crystal & symmetry & system & functional & remark & result \\
\hline
Co$_{4}$InSe$_{8}$ & No. 216 & point defect Bi$_{\mathrm{In}}$, 1 of 4 replaced & optB88-vdW & - & mean density of states in a window of roughly ±0.4 eV centred on E$_{F}$ 0.665 states/eV per atom \\
Sr3Cu2Ga7 & C2/m & (100) surface, 13.7 Å film & BEEF-vdW & doubtful & mean density of states in a window of roughly ±0.2 eV centred on E$_{F}$ 0.397 states/eV per atom \\
(111) Rh$_{6}$Al$_{2}$B surface & No. 225 & thickness t = 18.0 Å & optB88-vdW & - & mean density of states in a window of roughly ±0.2 eV centred on E$_{F}$ 0.718 states/eV per atom \\
Ba$_{6}$Ni$_{5}$O$_{15}$ & No. 155 & point defect Ca$_{\mathrm{Ba}}$ (8-fold site), 1 of 6 replaced & M06-SX & - & calculated widest DOS gap near the Fermi level E$_{F}$ 3.030 eV; calculated HOMO-LUMO energy gap ΔE$_{HL}$ 3.030 eV; total spin moment per cell 2 Bohr magnetons; largest atomic spin magnetic moment 1.733 Bohr magnetons \\
NaFeGe2O6 & C2/c & neutral Fe vacancy, 40-atom cell & BEEF-vdW & not the ground state & total spin moment per cell 9.999 Bohr magnetons; largest atomic spin magnetic moment 3.864 Bohr magnetons \\
Al$_{2}$Zr$_{2}$TeSe & No. 99 & - & SCAN+rVV10 & - & mean density of states in a window of roughly ±0.4 eV centred on E$_{F}$ 0.641 states/eV per atom \\
Ti2CN & P-1 & - & HSE06 & - & mean density of states in a window of roughly ±0.4 eV centred on E$_{F}$ 0.253 states/eV per atom \\
CaCu$_{2}$Zn$_{3}$ & No. 191 & - & HSE06 & - & mean density of states in a window of roughly ±0.4 eV centred on E$_{F}$ 0.379 states/eV per atom \\
(11$\bar{2}$0) Fe$_{2}$CoNi$_{3}$ surface & No. 164 & thickness t = 4.9 Å & HSE06 & doubtful: the cells may be in different spin or electronic states, so their differences needn't come from the stated change & E$_{vac}$ − E$_{F}$ 3.9 eV \\
(001) V$_{2}$Ni$_{3}$ surface & No. 63 & thickness t = 6.1 Å & PBEsol & - & E$_{vac}$ − E$_{F}$ 4.9 eV \\
SiN2 & Pa-3 & (110) surface, 9.4 Å film & BEEF-vdW & - & ionization potential 5.9 eV \\
D022 VPt3 & I4/mmm & Li substituting for Pt (site 2 of 2), 1 in 24 & PBEsol & - & mean density of states in a window of roughly ±0.4 eV centred on E$_{F}$ 0.922 states/eV per atom; spin polarisation in the vicinity of the Fermi level 11.02 %; total spin moment per cell 2.216 Bohr magnetons; largest atomic spin magnetic moment 0.324 Bohr magnetons \\
(100) Ti$_{2}$Ga$_{5}$ surface & No. 127 & thickness t = 9.0 Å & PBEsol & - & E$_{vac}$ − E$_{F}$ 3.9 eV \\
LaYAsSb & No. 160 & - & PBEsol & - & calculated band gap E$_{g}$ 0.0 eV \\
In$_{3}$Al$_{2}$PSb$_{4}$ & No. 8 & point defect Ga$_{\mathrm{In}}$ (site 2 of 3), 1 of 9 replaced & HSE06 & - & calculated widest DOS gap near the Fermi level E$_{F}$ 0.830 eV; calculated HOMO-LUMO energy gap ΔE$_{HL}$ 0.830 eV \\
Cu$_{3}$TaSe$_{2}$Te$_{2}$ & No. 35 & - & PBEsol & - & calculated widest DOS gap near the Fermi level E$_{F}$ 1.107 eV; calculated HOMO-LUMO energy gap ΔE$_{HL}$ 1.107 eV \\